Crystal  Symmetry  System  Functional  Remark  Result
potassium diiodoaurate  No. 194  -  HISS+SOC  without LO-TO splitting  highest phonon wavenumber at q = 0 (without LO–TO splitting) 212 cm-1
MgZnS<sub>2</sub>  No. 33  -0.5% biaxial strain in the (001) plane  HSE06 hybrid DFT  -  calculated bandgap energy 4.0 eV